CsY2TlSe4 (space group P-6m2), (11-20) surface plane, slab thickness = 10.3 Å
functional: r²SCAN
surface energy: 0.6 J/m2